Compound  Symmetry  System  Theory  Remark  Result
Sc5FeS6  P-31m  -  DFT-PBEsol  not the ground state  net magnetization 0.18 μB per atom
tetragonal magnesium chromium oxide (MgCrO<sub>2</sub>)  P4/mmm, No. 123  -  r2SCAN+rVV10  not the ground state  net magnetization 1.00 μB per atom
orthorhombic intermetallic Ir<sub>2</sub>RhAg  Pmm2, No. 25  -  r2SCAN+SOC  -  density of states within about 0.2 eV of the Fermi energy 1.011 states/eV per atom; average v<sub>F</sub> 3.333 10⁵ m/s
Na3AuC4N4  R3c  -  r2SCAN+SOC  -  E<sub>form</sub> -0.17 eV per atom
rhombohedral indium hafnium nitride (In<sub>2</sub>HfN<sub>2</sub>)  R-3m, No. 166  -  r2SCAN+rVV10+SOC  -  E<sub>form</sub> -0.75 eV per atom
tetragonal Pb<sub>2</sub>Fe<sub>2</sub>OS<sub>2</sub>F<sub>2</sub>  I4/mmm, No. 139  -2% (001) biaxial strain  DFT-r2SCAN  -  mean atomic volume 16.2 Å^3/atom
SrAlLaIn  P4mm  -  PET-MAD-S 1.6 (machine-learned potential)  -  stiffness matrix element C44 34.99 GPa; Poisson's ratio (Voigt–Reuss–Hill average) 0.266; longitudinal sound velocity v<sub>l</sub> (polycrystalline) 3.667 km s⁻¹; shear sound speed (polycrystalline) 2.072 km s⁻¹; Debye temperature Θ<sub>D</sub> from the average sound velocity 219.2 K
TiO  P-62m  -  DFT-PBEsol  -  frequency of the lowest Γ-point optical mode (negative values denote imaginary frequencies) 253.6 cm⁻¹